{"formula": "WSeTe", "sg": "P63mc", "case": "Sn substituting for W, under -1.5% of biaxial strain in the (0001) plane, 1 in 8", "xc": "PET-OMat-S+D3(BJ) (machine-learned potential)", "substitutional energy [eV]": 3.1}